DFT results

Be-substituted polar orthorhombic HfO2 with Be on 3.12% of cation sites and 1.56% of the O sites vacant to compensate it ((111) film, 0% biaxial strain, Hf31BeO63 SQS cell, homogeneous polarization switching with polar and spacer layers interchanged) was studied in r²SCAN+rVV10 (remark: not checked against measurements), where its end-point energy difference of the switching path (final minus initial) at fixed dopant arrangement equals -2.0 meV per formula unit, its P_s along c (ΔP/2) equals 47.8 μC/cm² and its spontaneous polarization P_s perpendicular to the film plane equals 28.0 μC/cm².

Within PBEsol, Hf0.5Zr0.5O2:(Al,P) in the polar Pca2₁ phase, on 3.12% and 3.12% of cation sites respectively (at zero stress, one Hf15Zr15AlPO64 SQS realization, spatially uniform switching, roles of polar and spacer layers exchanged) (remark: not checked against measurements) is found to have an end-point energy difference of the switching path (final minus initial) at fixed dopant arrangement of -12.0 meV per formula unit and a P_s along c (ΔP/2) of 45.0 μC/cm².